DFT results

| Compound | Symmetry | System | Method | Remark | Result |
|---|---|---|---|---|---|
| NiCu2 | P-3m1 | neutral Ni vacancy, 27-atom cell, Cu-rich | PET-OMat-S (machine-learned potential) | - | defect formation enthalpy ΔHf 1.54 eV |
| CoCuAl4 | P3m1 | neutral Cu-on-Al antisite (next to 6 Al, 3 Co and 3 Cu), 24-atom cell | HSE12 | doubtful | total spin magnetic moment of the cell 6.951 Bohr magnetons |